## Ga migration along Ge–O–Si⁴⁺ (Ge on a Si³⁺ site) at the Si(111)/SiO2 interface (model A, across bridge 25, Si–O–Si angle 142°)
PET-MAD (a learned potential) results
E_final − E_initial for the jump: 1.54 eV
E_mig: 1.77 eV

## O hopping along O-Si⁴⁺-NH(for O) in amorphous SiO2, model E (around 31: Si-O-Si 120° and 120°)
PET-MAD (a learned potential) results
E_final − E_initial for the jump: -1.31 eV
E_mig: 1.81 eV

## Ga hopping along S(for O)-Y(for Si⁴⁺)-O at a Si(110)/SiO2 interface, model C (around 1: Si-O-Si 123° and 144°)
PET-MAD (a learned potential) results
E_final − E_initial for the jump: -0.132 eV
E_mig: 0.807 eV

## O hopping along O-Si⁴⁺-O at a Si(110)/SiO2 interface, model G (around 33: Si-O-Si 147° and 150°) at -0.1% strain
PET-MAD (a learned potential) results
E_final − E_initial for the jump: 0.320 eV
E_mig: 0.669 eV

## C migration along the O–Si⁴⁺–O path in a-SiO2 (model A, around site 79, Si–O–Si angles 137° and 138°)
HSE06 (CP2K, on a learned potential's structure) results
E_final − E_initial for the jump: -0.290 eV
E_mig: 1.97 eV

## S hop along Si2+–O–Si4+ (Si(001)/SiO2 interface, model B, crossing 20, θ(Si–O–Si) = 149°, ε = +6.0%)
PET-MAD (a learned potential) results
E_final − E_initial for the jump: 0.258 eV
E_mig: 1.24 eV

## single Ge diffusion step at +4.0% strain across the O–C–O unit, with C in place of Si(IV), at the SiO2-on-Si(110) boundary (structural model A, around site 12, 131° and 129° Si–O–Si bridges)
PET-MAD (a learned potential) results
E_final − E_initial for the jump: 0.0909 eV
E_mig: 1.68 eV

## interfacial Sb hopping in +6.0%-strained Si(111)/SiO2 (model A, path Si⁰-Si¹⁺-O, entry 40: r(Si-Si) = 2.33 Å, θ(Si-O-Si) = 140°)
PET-MAD (a learned potential) results
E_final − E_initial for the jump: 0.997 eV
E_mig: 1.23 eV

## Cu hopping along Si⁰-Si²⁺-O at a Si(001)/SiO2 interface, model A (entry 20: Si-Si 2.36 Å, Si-O-Si 139°) with charge +1
PET-MAD (a learned potential) results
E_final − E_initial for the jump: 1.75 eV
E_mig: 2.11 eV

## N diffusion along the Si³⁺-Si³⁺-O path at the Si(001)/SiO2 interface (model B, entry 2, Si-Si bond length 2.26 Å, Si-O-Si bond angle 125°)
PET-MAD (a learned potential) results
E_final − E_initial for the jump: 4.82 eV
E_mig: 5.19 eV

## O hopping along CH2(for O)-Si⁴⁺-CH2(for O) at a Si(001)/SiO2 interface, model A (around 5: Si-O-Si 131° and 146°)
PET-MAD (a learned potential) results
E_final − E_initial for the jump: 0.720 eV
E_mig: 1.77 eV

## Si²⁺–O–Si⁴⁺ migration pathway for Ge across bridge #25 (148° angle at O) at the model A Si(001)–SiO2 interface
PET-MAD (a learned potential) results
E_final − E_initial for the jump: 0.762 eV
E_mig: 1.28 eV

## B jump via O–Si⁴⁺–O in a-SiO2 (model B, strain ε = +8.0%, site 107, θ(Si–O–Si) = 143°, 138°)
PET-MAD (a learned potential) results
E_final − E_initial for the jump: -2.10 eV
E_mig: 0.232 eV

## Si(001)/SiO2 interface model B, O migration path NH-Si(4+)-SiH2 (two O replaced by NH and SiH2, around #23, Si-O-Si 151 and 169 deg)
HSE06 results
E_final − E_initial for the jump: -4.04 eV
E_mig: 1.47 eV

## Si jump via Si(0)–Sn_Si–O, with Sn at the Si(III) position, in (110) Si/SiO2 interface model D (entry no. 7: r_Si–Si = 2.23 Å, θ_Si–O–Si = 127°)
r²SCAN (CP2K, on a learned potential's structure) results
E_final − E_initial for the jump: 1.89 eV
E_mig: 2.46 eV

## thallium diffusion via O–Si⁴⁺–O around site 20 of the rough SiO2/Si(001) interface (∠Si–O–Si = 142° and 172°)
PET-MAD (a learned potential) results
E_final − E_initial for the jump: 5.04 eV
E_mig: 5.34 eV

## Ge migration along Si⁰–C–CH2 (C replacing Si¹⁺, CH2 replacing O) at the Si(110)/SiO2 interface under +1.4% strain (model A, entry 46, Si–Si bond length 2.36 Å, Si–O–Si bond angle 146°)
r²SCAN (VASP, on a learned potential's structure, mesh: 2, spin orbit: False) results
E_final − E_initial for the jump: -0.523 eV
E_mig: 1.68 eV

## Si hopping along Si³⁺-Si³⁺-O in amorphous SiO2 with an oxygen vacancy (entry 2: Si-Si 2.32 Å, Si-O-Si 117°) at +0.2% strain
PET-MAD (a learned potential) results
E_final − E_initial for the jump: 0.262 eV
E_mig: 1.22 eV

## Li migration along O-Si⁴⁺-N (N substituting for O) in a-SiO2 (model E, site 20, Si-O-Si angles 120° and 127°)
HSE06 results
E_final − E_initial for the jump: -0.587 eV
E_mig: 0.316 eV

## B migration along the Si⁰–Si³⁺–S path (S substituting for O) at the Si(110)/SiO2 interface (model E, entry 1, Si–Si bond length 2.34 Å, Si–O–Si bond angle 115°) under -3.0% strain in the +1 charge state
PET-MAD (a learned potential) results
E_final − E_initial for the jump: 0.239 eV
E_mig: 1.04 eV